HSE06-D3(BJ)//r2SCAN+rVV10 gives the etch step (*O)3Si(CH3) + HCl(g) → (*O)3SiCl + CH4(g) (HCl replacing CH3) on amorphous SiO2 with 4.1 Si-CH3 per nm² (at the Si that starts bonded to O at 1.61, O at 1.64, O at 1.66 and C at 1.84 Å, whose 1.84 Å bond breaks, 1.45 nm² cell) (remark: may include the release of crowding strain; one patch of a glass that a learned potential made; one site of one small amorphous model) a calculated post-step slab gap (thin slab, incl. surface states, free of gaseous products) of 6.86 eV, a slab HOMO energy vs. vacuum after reaction, with any gas-phase product removed of -8.08 eV and an E<sub>LUMO</sub> of the reacted slab (E<sub>vac</sub> = 0, any gas product removed) of -1.22 eV.